DFT results

* orthorhombic ZnHgSSe in Pmm2, orthorhombic, +1.5% biaxial strain in the (001) plane: Stillinger-Weber (force field) E$_{strain}$ 2.886 meV atom⁻¹, direction-averaged in-plane stress σ$_{ip}$ (positive for tension) 1.272 GPa
* β-Sn-type InSb, +1.6% biaxial strain in the (001) plane: PET-MAD-S 1.6 (machine-learned potential) E$_{strain}$ 4.532 meV atom⁻¹, direction-averaged in-plane stress σ$_{ip}$ (positive for tension) 1.607 GPa
* rhombohedral IrCo$_3$Si$_4$ in R3, rhombohedral, +1% uniaxial strain along [0001]: SevenNet-0 (machine-learned potential) E$_{strain}$ 0.735 meV atom⁻¹, stress along the uniaxial loading direction (positive for tension) 1.986 GPa
* orthorhombic ordered Si$_{0.5}$Ge$_{0.5}$ in Pmma, orthorhombic, +2.4% uniaxial strain along [001]: Tersoff (force field) E$_{strain}$ 3.982 meV atom⁻¹, stress along the uniaxial loading direction (positive for tension) 2.518 GPa
* hexagonal diamond Si, +3.6% biaxial strain in the (0001) plane: DFT-PBEsol E$_{strain}$ 34.05 meV atom⁻¹, direction-averaged in-plane stress σ$_{ip}$ (positive for tension) 7.180 GPa
* orthorhombic ZrGeO$_4$ in Pmn2$_1$, orthorhombic, +3% biaxial strain in the (100) plane, other dimensions held: PET-OMAD-S (machine-learned potential) E$_{strain}$ 25.50 meV atom⁻¹, direction-averaged in-plane stress σ$_{ip}$ (positive for tension) 11.33 GPa
* orthorhombic Ga$_3$AlSb$_3$As in Amm2, orthorhombic, +1.2% biaxial strain in the (001) plane: DFT (LDA) E$_{strain}$ 2.167 meV atom⁻¹, direction-averaged in-plane stress σ$_{ip}$ (positive for tension) 1.050 GPa
* trigonal GeC in P3m1, trigonal, -4.5% biaxial strain in the (0001) plane: DFT-r2SCAN E$_{strain}$ 85.36 meV atom⁻¹, direction-averaged in-plane stress σ$_{ip}$ (positive for tension) -27.89 GPa
* monoclinic InGaO$_3$, +1.6% biaxial strain in the (001) plane, other dimensions held: DFT-PBEsol E$_{strain}$ 5.951 meV atom⁻¹, direction-averaged in-plane stress σ$_{ip}$ (positive for tension) 5.063 GPa
* tetragonal HfZrNb$_2$O$_8$ in P$\bar{4}$m2, tetragonal, +2% biaxial strain in the (001) plane: DFT-PBE E$_{strain}$ 14.59 meV atom⁻¹, direction-averaged in-plane stress σ$_{ip}$ (positive for tension) 10.63 GPa
* Fe3NiP4 in Pm, +3% uniaxial strain along [100], other dimensions held: PET-OMAD-S (machine-learned potential) E$_{strain}$ 11.20 meV atom⁻¹, stress along the uniaxial loading direction (positive for tension) 10.21 GPa
* monoclinic Fe$_7$Co$_5$Ni$_2$ in P2/m, monoclinic, +1% biaxial strain in the (001) plane: PET-OMat-S (machine-learned potential) E$_{strain}$ 1.354 meV atom⁻¹, direction-averaged in-plane stress σ$_{ip}$ (positive for tension) 1.978 GPa
* rhombohedral BiSbTe$_3$ in R3m, rhombohedral, +3% shear strain between [11-20] and [1-100]: SevenNet-0+D3(BJ) (machine-learned potential) E$_{strain}$ 1.404 meV atom⁻¹, tangential stress 0.460 GPa
* monoclinic Ti$_3$NiSi$_4$ in Pm, monoclinic, -1.5% uniaxial strain along [001]: MACE-MPA-0 (machine-learned potential) E$_{strain}$ 0.922 meV atom⁻¹, stress along the uniaxial loading direction (positive for tension) -1.374 GPa
* tetragonal ordered CdS$_{0.5}$Se$_{0.5}$ in P$\bar{4}$m2, tetragonal, +1.2% shear strain between [100] and [001]: Stillinger-Weber (force field) E$_{strain}$ 0.481 meV atom⁻¹, tangential stress 0.490 GPa
* GaSn11 in Cm, -2.4% biaxial strain in the (001) plane: MACE-MPA-0 (machine-learned potential) E$_{strain}$ 7.913 meV atom⁻¹, direction-averaged in-plane stress σ$_{ip}$ (positive for tension) -1.978 GPa